First-principles data

[r²SCAN+rVV10 with HSE06 band edges] ScSbSe3 in P21/m, Sb_i (remark: further charges may be stable): zero-phonon line energy E_ZPL for capture of an electron by the defect with charge +3 = 0.58 eV, Franck-Condon shift dFC for capture of an electron by a center of charge +3 = 0.15 eV, ⟨ħω⟩ (e⁻ capture, initial q = +3) = 18 meV, S (Huang–Rhys, lower bound) for e⁻ capture at q = +3 = 8.4, classical electron capture barrier for charge state +3 = 0.30 eV, emission maximum assuming radiative electron capture by a center of charge +3 = 0.43 eV